First-principles data

| compound | symmetry | case | method | remark | isotropic hyperfine coupling constant of ¹⁷⁷Hf [MHz] | ¹⁷⁷Hf anisotropic hyperfine parameter b (A∥ = a + 2b) [MHz] |
|---|---|---|---|---|---|---|
| monoclinic HfO2 | P21/c, #14 | Sn_{Hf}-N_{O} pair, charge +2, spin 1/2, on the O site with 3 Hf at a mean 2.08 Å, about C1 symmetry, nucleus: Hf with 6 O at 2.05 to 2.23 Å and 1 N at 2.24 Å, 2.24 Å from the atom with the most spin | DD-PBE0 on HSE06 geometries | the isotropic part lacks core polarization | -15.1 | -0.81 |